crystal	system	theory	remark	q (stable for all EF in the 4H-SiC gap) [e]
Si dangling bond (backed by two C and one N) with added H near the interface of nitrided SiO2 on 4H-SiC(11-20)	0.7 Å on the 4H-SiC side of interface 1	HISS	one site in one model; shallow levels aren't counted; a lower structure may be missing	0.00